Computed values

| crystal | space group | system | measured | functional | remark | mean electron effective mass [m_e] |
|---|---|---|---|---|---|---|
| Mo2Se3Te | No. 156 | (0001) plane strained biaxially by +1.5% | - | LDA (VWN) | doubtful | 0.57 |
| InAlZnO4 | R3m | -1% biaxial strain in the (0001) plane | - | GGA-PBE | - | 0.25 |
| LiBSiO4 | I-4 | - | - | r²SCAN | - | 0.56 |
| MgZn7S6Se2 | No. 156 | (0001) plane strained biaxially by -1.5% | - | GGA-PBEsol | - | 0.16 |
| β-Si3N4 | No. 176 | (10-10) plane strained biaxially by +2% | Si3N4 (amorphous): electron mass = 0.5 m_e (film, approximate value) | GGA-PBEsol | - | 0.50 |
| Sc3InAl2N6 | No. 8 | (001) plane strained biaxially by -1.5% | - | GGA-PBE | - | 0.48 |
| ScYAlN3 | No. 107 | - | - | GGA-PBE | - | 0.23 |
| ZnSnS2 | No. 6 | - | - | GGA-PBEsol | - | 0.28 |
| RbLiTa2O6 | No. 225 | - | - | GGA-PBEsol | - | 0.39 |
| Sc5InN6 | No. 65 | (100) plane strained biaxially by -0.75% | - | GGA-PBE | - | 0.27 |
| W3MoSe8 | No. 25 | under uniaxial strain of +3% in the [010] direction, other dimensions fixed | - | PBE+D3(BJ) | doubtful | 0.75 |
| ScInSi2O7 | No. 5 | 3 GPa | - | GGA-PBEsol | - | 0.52 |
| PbMgSe2 | No. 156 | - | - | GLLB-SC | - | 0.47 |
| WMoSeTe2S | No. 156 | (0001) plane strained biaxially by +0.5% | - | r²SCAN | - | 0.87 |
| LuScTa2Se8 | No. 8 | - | - | GGA-PBE | - | 0.51 |
| InAlO3 | No. 12 | - | - | GGA-PBE | - | 0.28 |
| Mo4SSe7 | No. 8 | (100) plane strained biaxially by +1.6% | - | DFT-LDA | doubtful | 0.62 |
| CdSnO3 | No. 155 | - | - | GGA-PBEsol | - | 0.15 |
| SrCaAsI | No. 25 | ε_biax = +1% in the (001) plane, all other strains zero | - | optB88-vdW | - | 0.27 |
| Hf3SnO8 | No. 115 | - | - | GGA-PBEsol | - | 0.44 |
| CaLa2TiO6 | P21/c | +1.5% uniaxial strain along [010], other dimensions held | - | GGA-PBEsol | doubtful: the differences between the cells may be largely numerical noise or rounding | 1.68 |
| W3MoS4Se4 | No. 8 | - | - | PBE+D3(BJ) | doubtful | 0.55 |
| PbCdBr4 | - | nanosheet, biaxial in-plane strain ε = +0.5% | - | GGA-PBE | - | 0.54 |
| Sr2HfSnO6 | P4/mcc | - | - | GGA-PBE | - | 0.44 |